| crystal | system | theory | remark | nuclear quadrupole coupling constant C_Q of ¹⁷O [MHz] |
|---|---|---|---|---|
| a-InGaZnO4 at a low density of 5.24 g/cm³ | O atom (bonded to 1 In, 1 Ga and 1 Zn; 2.88 Å from the defect) at an O vacancy holding one H (charge -1; as H on metal; the missing O was bonded to 1 In, 1 Ga and 1 Zn; nearest metals Ga at 1.7 Å, Zn at 1.9 Å, Zn at 2.9 Å, In at 3.2 Å and In at 3.6 Å) | HSE06 on r2SCAN geometries | such values missed their lab check; a learned potential made the glass; it may ionize in a larger cell; metals trap two of the electrons, and in HSE06 such forms are almost never as stable as charge +1 | 5.34 |